{"compound": "Zr3GeO8", "space_group": "I-42m", "system": "Ti substituting for Zr (8-fold site), 1 in 12", "method": "r2SCAN", "substitution energy [eV]": 2.46}